Mn-Ag-Al compound Mn2AgAl3 [P4/mmm], neutral aluminum-on-manganese antisite defect, 24 atoms per supercell / DFT (r2SCAN) / average outward breathing displacement of the defect's nearest neighbours: 0.040 Å / largest displacement of a host atom: 0.074 Å
SrAl2S4 (strontium thioaluminate) [Cccm], neutral sulfur monovacancy (site 2 of 2), 28 atoms per supercell / DFT (r2SCAN) / average outward breathing displacement of the defect's nearest neighbours: -0.120 Å / largest displacement of a host atom: 0.168 Å
HfZr2Cr2N5 (hafnium zirconium chromium nitride) [C2/m], neutral zirconium monovacancy, 30 atoms per supercell / DFT-PBEsol / average outward breathing displacement of the defect's nearest neighbours: 0.075 Å / largest displacement of a host atom: 0.246 Å
In3GaAl4P8 (indium gallium aluminum phosphide) [P3m1], neutral phosphorus monovacancy (site 8 of 8), 48 atoms per supercell / DFT (r2SCAN) / average outward breathing displacement of the defect's nearest neighbours: -0.149 Å / largest displacement of a host atom: 0.459 Å
Fe-Ir-Ni compound Fe2Ir9Ni [P4/mmm], neutral nickel monovacancy, 48 atoms per supercell / DFT (r2SCAN) / average outward breathing displacement of the defect's nearest neighbours: -0.048 Å / largest displacement of a host atom: 0.074 Å
B33 HfPt [Cmcm], neutral Pt vacancy, 24-atom cell / DFT (r2SCAN) / average outward breathing displacement of the defect's nearest neighbours: -0.036 Å / largest displacement of a host atom: 0.133 Å
Ga2Al6N7P [P3m1], neutral nitrogen monovacancy (site 6 of 7), 48 atoms per supercell / DFT (r2SCAN) / average outward breathing displacement of the defect's nearest neighbours: -0.028 Å / largest displacement of a host atom: 0.096 Å
CaPtCuGa2 [I-4m2], neutral Cu-on-Ga antisite, 25-atom cell / DFT (r2SCAN) / average outward breathing displacement of the defect's nearest neighbours: -0.078 Å / largest displacement of a host atom: 0.147 Å
Mg2CuTeO6 [P1], neutral oxygen monovacancy (site 5 of 6), 30 atoms per supercell / DFT (r2SCAN) / average outward breathing displacement of the defect's nearest neighbours: 0.078 Å / largest displacement of a host atom: 0.183 Å
TiW2MoAl12 [Pmm2], neutral W vacancy (site 2 of 2), 32-atom cell / DFT (r2SCAN) / average outward breathing displacement of the defect's nearest neighbours: -0.026 Å / largest displacement of a host atom: 0.150 Å
Sn7Ge6Si3 [Pm], neutral germanium monovacancy (site 4 of 6), 32 atoms per supercell / DFT (r2SCAN) / average outward breathing displacement of the defect's nearest neighbours: -0.517 Å / largest displacement of a host atom: 2.332 Å
Mg4Ta3MnN8 [R-3m], neutral Mg vacancy (site 2 of 2), 32-atom cell / DFT (r2SCAN) / average outward breathing displacement of the defect's nearest neighbours: 0.085 Å / largest displacement of a host atom: 0.178 Å
CaPd2GaGe [P4/nmm], neutral Ge-on-Pd antisite (4-fold site), 30-atom cell / DFT (r2SCAN) / average outward breathing displacement of the defect's nearest neighbours: 0.065 Å / largest displacement of a host atom: 0.066 Å
Sc-Ag-In compound ScAg2In [Fm-3m], neutral indium-on-silver antisite defect, 64 atoms per supercell / DFT (r2SCAN) / average outward breathing displacement of the defect's nearest neighbours: 0.061 Å / largest displacement of a host atom: 0.080 Å
Pt-Pd-Au compound Pt3Pd4Au [C2/m], neutral gold-on-palladium antisite defect (next to 3 Au, 4 Pd and 5 Pt), 32 atoms per supercell / DFT (r2SCAN) / average outward breathing displacement of the defect's nearest neighbours: 0.017 Å / largest displacement of a host atom: 0.024 Å
Y3Co3In [Cmcm], neutral Y-on-Co antisite (next to 1 Co), 42-atom cell / DFT (r2SCAN) / average outward breathing displacement of the defect's nearest neighbours: 0.328 Å / largest displacement of a host atom: 0.431 Å